Simulation summary

With DFT (PBEsol), we obtain for Au4CuAgSn6 (P3m1, No. 156) a cell volume per atom of 22 Å³/atom.